| crystal | space group | system | theory | remark | result |
|---|---|---|---|---|---|
| MnCo2Al3 | P4/mmm | - | r2SCAN meta-GGA | doubtful | E_f -0.46 eV atom⁻¹ |
| VNbO4 | C2/m | (001) surface, 18.7 Å film | GAM | doubtful: it includes the strain energy of another functional's geometry | specific surface energy 0.41 J m-2 |
| Ba2Pd6GaAs(10-10) surface | R-3m | 7.6 Å thick film | DFT (PBEsol) | - | vacuum work function 3.39 eV |
| Sr3V2O8 | R-3m | titanium at the vanadium position (Ti_V), 1 of 4 replaced | vdW-DF | doubtful: the run may have ended in a false, metastable or unconverged electronic or spin state | M_tot per cell 0.001 Bohr magnetons; highest spin moment of any atom 0.000 Bohr magnetons |
| RuPd2Pt6 | Immm | - | vdW-DF2 | doubtful | density of states N(E) averaged over approximately EF ± 0.4 eV 1.518 states/eV per atom; highest spin moment of any atom 1.861 Bohr magnetons; mixing energy relative to RuPt8 and RuPd8 in the I4/mmm structure -22.72 meV atom⁻¹ |
| Sc2CoGa | Fm-3m | neutral Sc-on-Ga antisite, 32-atom cell | PBEsol+DMFT | not the ground state | largest long-lived d-shell local moment in the paramagnetic state 0.687 Bohr magnetons; max. instantaneous d moment 1.565 Bohr magnetons |
| Mg2Ta2O7(010) surface | P-1 | 5.1 Å thick film | HSE06 hybrid DFT | - | electron affinity 2.21 eV |
| Sr2Ag(110) surface | C2/m | 12.0 Å thick film | r2SCAN meta-GGA | - | density of states N(E) averaged over approximately EF ± 0.2 eV 0.777 states/eV per atom |
| InAl4As2Sb3(010) surface | Cm | 6.4 Å thick film | r²SCAN+SOC | doubtful: it includes the strain energy of another functional's geometry | specific surface energy 0.65 J m-2 |
| Au4Zn(10-11) surface | R-3m | 7.5 Å thick film | DFT (PBEsol) | - | specific surface energy 1.02 J m-2 |
| Si7C3 | I-4m2 | neutral vacant silicon site (VSi) (site 2 of 4), 50 atoms per supercell | r2SCAN meta-GGA | - | density of states N(E) averaged over approximately EF ± 0.4 eV 0.057 states/eV per atom |
| ordered Bi2S2.5Se0.5 | C2/m | - | DFT (PBEsol) | without LO-TO splitting | highest optical phonon frequency at Γ 270 1/cm |
| Fe6Co(11-20) surface | R-3 | 10.5 Å thick film | r2SCAN meta-GGA | doubtful: it includes the strain energy of another functional's geometry | specific surface energy 2.71 J m-2 |
| Cd5STe4 | Cm | (010) surface, 9.0 Å film | N12 | - | ionization potential (IP) 5.16 eV |
| Ag3SF2 | Immm | (010) surface, 9.8 Å film | DFT (PBEsol) | - | density of states N(E) averaged over approximately EF ± 0.2 eV 0.264 states/eV per atom |
| ZrTi2In5 | I4/mmm | (100) surface, 10.6 Å film | DFT (PBEsol) | - | density of states N(E) averaged over approximately EF ± 0.2 eV 0.831 states/eV per atom |